Task: estimate the r2SCAN+rVV10 result for RhCo(110) surface in I4₁/amd (5.1 Å thick) (remark: doubtful).
Answer: spin polarization around the Fermi energy -62.13 %